| compound | system | method | remark | quadrupole coupling C_Q of ¹¹⁵In [MHz] | field-gradient asymmetry η |
|---|---|---|---|---|---|
| amorphous InGaZnO4 with a low mass density of 5.53 g cm⁻³ | In atom (bonded to 6 O; to 5 O without the defect; 2.56 Å from the defect) at interstitial H (charge -1; as a hydroxyl; nearest metals Ga at 2.4 Å, In at 2.6 Å, In at 2.7 Å, Ga at 2.7 Å and Ga at 2.9 Å) | r²SCAN | such values missed their lab check, which had only other elements; a learned potential made the glass; metals trap two of the electrons, and in HSE06 such forms are almost never as stable as charge +1 | 172 | 0.78 |